According to r2SCAN, Al3Os2Fe4Ta3 [I4/mmm] has a total magnetic moment per atom of 0.00 Bohr magnetons per atom.
At the r²SCAN's harmonic phonons level, cubic BaSnO3 [Pm-3m] shows a band gap shift due to zero-point motion in a fixed cell, with phonons from r2SCAN of -255 meV and a ΔEg(300 K) at fixed lattice parameters with r2SCAN phonons of -270 meV.
At the r2SCAN level, ScCo2B2 [I4/mmm] shows a bulk resistivity at room temperature of 11.9 μΩ cm.
At the the Bethe-Salpeter equation (on r²SCAN's bands) level, GaGeO6P [P1] shows a lowest singlet exciton binding energy from the Bethe–Salpeter equation of 1.186 eV, an E(first bright exciton) − E(S1) of 0.000 meV, a total oscillator strength of the first bright excitonic transition of 0.39 per nm³ and an energy of the lowest singlet exciton relative to the lowest triplet of 400.7 meV.
At the r²SCAN+rVV10 level, NbTlI6 [R-3] shows a min. optical phonon freq. of 22 cm⁻¹ and a highest optical phonon frequency for q → 0 including the nonanalytic term of 204 cm⁻¹.
At the r2SCAN level, Ga2BeMo [I4/mmm] shows an atomic volume of 13.2 Å^3/atom.
According to rev-vdW-DF2, PbCs4SbF3 [P3m1] has an atomic volume of 32.2 Å^3/atom.
At the r2SCAN level, CdSr2P2 [Pmmn] shows an ε∞ (r2SCAN) of 8.34.